crystal & space group & case & method & theoretical band gap Eg [eV] \\
\hline
KNiO6I & P312 & - & LDA+U & 1.76 \\
Ca4HfPtO8 & P2/m & - & r2SCANh & 2.56 \\
Bi2STeH2 & P-3m1 & - & HSE03 & 0.00 \\
AuCu2GeTe4 & I-42m & +2% (001) biaxial strain & LDA & 0.00 \\